With GGA-PBEsol, we obtain for chalcopyrite cadmium tin phosphide [I4̄2d] (+1.5% isotropic strain within the (001) plane) a theoretical band gap of 0.25 eV. Experiment gives CdSnP2 (chalcopyrite, I-42d) a band gap of 1.16 eV (300 K, direct, undoped).
With GW (G₀W₀@r²SCAN), we obtain for CdPb₃Se₄ [R3̄m] a theoretical band gap of 0.83 eV.
Calculations on In₂Al₃As₂Sb₃ [Cm] with B1WC yield a theoretical band gap of 1.26 eV.
With GGA-PBEsol, we obtain for ZrMnO4 [P21/c] a theoretical band gap of 0.75 eV.
With rVV10, we obtain for C₂₂H₁₄N₂ [P2₁/c] (under 1 GPa pressure) a theoretical band gap of 1.98 eV.
With DFT-LDA, we obtain for ordered In₀.₅Ga₀.₅Te [I222] a theoretical band gap of 0.00 eV.
With HSE, we obtain for Ti₄Zr₂NbTaAs₄ [Amm2] a theoretical band gap of 0.00 eV.
With r²SCAN, we obtain for GaZnFe₄ [C2/m] (all spins aligned parallel) a theoretical band gap of 0.00 eV.